Simulation summary

(100)-oriented CoNiSi₄ surface (space group C2/m), 12.4 Å film by PBE -> mean distance to the nearest neighbour 2.302 Å, distance between the film's outermost nuclei 10.73 Å, shortest distance between two atoms 2.265 Å
YAl2Ge2 (space group P-3m1), (11-20) surface, 4.2 Å film by PBEsol -> mean distance to the nearest neighbour 2.598 Å, distance between the film's outermost nuclei 2.569 Å, shortest distance between two atoms 2.521 Å
(11-20)-oriented wurtzite HgSe surface (space group P6₃mc), 10.9 Å film by PBEsol -> mean distance to the nearest neighbour 2.615 Å, distance between the film's outermost nuclei 9.002 Å, shortest distance between two atoms 2.571 Å
(100)-oriented WMo₆ surface (space group C2/m), 9.0 Å film by PBE -> mean distance to the nearest neighbour 2.582 Å, distance between the film's outermost nuclei 7.374 Å, shortest distance between two atoms 2.499 Å
(100)-oriented GaAlO₃ surface (space group Pmn2₁), 6.1 Å film by PBEsol -> mean distance to the nearest neighbour 1.756 Å, distance between the film's outermost nuclei 5.463 Å, shortest distance between two atoms 1.728 Å
(110)-oriented B2 AgCd surface, 11.7 Å film by r²SCAN -> mean distance to the nearest neighbour 2.890 Å, distance between the film's outermost nuclei 9.758 Å, shortest distance between two atoms 2.875 Å
NbW (space group Cmmm), (010) surface, 11.3 Å film by PBEsol -> mean distance to the nearest neighbour 2.732 Å, distance between the film's outermost nuclei 9.082 Å, shortest distance between two atoms 2.665 Å
(110)-oriented Co₂Cu₂Al surface (space group Imm2), 6.2 Å film by PBEsol -> mean distance to the nearest neighbour 2.426 Å, distance between the film's outermost nuclei 4.567 Å, shortest distance between two atoms 2.337 Å